DFT results

| Compound | Space group | System | Theory | Remark | Result |
|---|---|---|---|---|---|
| quartz (SiO2) | P3_221 | lithium–carbon defect pair (Li_i–C_O), spin-polarized, total moment 0 μB at charge state +3 and 1 μB at charge state +2 | r2SCAN meta-GGA | the same atoms are lower as another defect; one charge is never the lowest (negative U); the pair isn't bound at some charges; an unsure charge correction; such values missed their lab check | spectral width of the emission at T = 0 K (e⁻ capture, initial q = +3) 0.74 eV |
| SiCl3* dissociation to SiCl2* + Cl* at the (100) surface of rhodium | - | - | harmonic transition-state theory on r²SCAN+rVV10//rev-vdW-DF2 | the same calculation in rev-vdW-DF2 missed its lab check on barriers | log10 of the forward rate constant in s⁻¹ at 200 °C 11.9; log10 of the forward rate constant in s⁻¹ at 300 °C 12.0; log10 of the forward rate constant in s⁻¹ at 400 °C 12.0; log₁₀(k_−1/s⁻¹), reverse step, per site with θ = 1 for each reacting adsorbate, T = 300 °C 2.4 |
| substitutional Al on the Sn site in a freestanding puckered SnSe monolayer | - | - | dielectric-dependent range-separated hybrid r²SCAN | a further charge may be stable | favoured charge state q for E_F in the middle of the gap 1 e; highest stable charge state 1 e; minimum stable charge state -1 e |
| aqueous conversion of [Sn(NH3)(H2O)4]²⁺ (roughly square pyramidal, singlet) to [Sn(NH3)(H2O)3]²⁺ (seesaw, singlet) | - | balanced with H2O(l) | PBE0-D3(BJ)/SMD//B3LYP-D4 with no outer waters | not checked against measurements | Gibbs energy change under standard-state conditions at 25 °C -2.3 kJ mol⁻¹ |